hybrid DFT (HSE06) run on GeSbTe3 in #11, +1.5% shear, axes [010] and [100] (remark: doubtful) finished: density of states within about 0.2 eV of the Fermi energy = 0.407 states/eV per atom
PET-OMat-S (machine-learned potential) run on wurtzite InN, ε_biax = +0.75% in the (0001) plane finished: ΔE vs. the undeformed cell = 1.234 meV/atom, mean in-plane stress σ∥ (positive = tensile) = 1.619 GPa
DFT-PBEsol run on Sb7GaP2As6 in Pmm2 finished: E_f = 0.22 eV/atom
r2SCAN+rVV10 run on alpha-CF4, ε_biax = +0.5% in the (001) plane finished: calculated direct band gap = 10.55 eV
GAM run on Ti3Ni4 in #139, lattice parameters set to Ti3Pd4 values finished: density of states within about 0.2 eV of the Fermi energy = 1.499 states/eV per atom
DFT (r2SCAN) run on IrCo3Si8 in Cmmm finished: E_f = -0.43 eV/atom
DFT (r2SCAN) run on ScTiMn4 in #216, up-up-down-down spin configuration finished: density of states within about 0.2 eV of the Fermi energy = 0.780 states/eV per atom, largest atomic spin magnetic moment = 2.495 μB
DFT (LDA) run on C10H18Br2N4S2Sn in #2, at 6 gigapascals finished: calculated direct band gap = 3.331 eV
hybrid DFT (HSE06) run on Cd4Sn3S2Te5 in #8, lattice parameters set to Pb4Sn3S2Te5 values finished: calculated direct band gap = 1.093 eV
DFT (r2SCAN) run on Ti3Ru4Ge4 in #71 finished: density of states within about 0.4 eV of the Fermi energy = 0.735 states/eV per atom
r2SCAN+rVV10 run on TaAu in #123 finished: E_f = -0.05 eV/atom
PET-OMat-S (machine-learned potential) run on Na2Li2IrO4 in #12 finished: lowest zone-center optical phonon frequency (negative if imaginary) = 152.4 cm⁻¹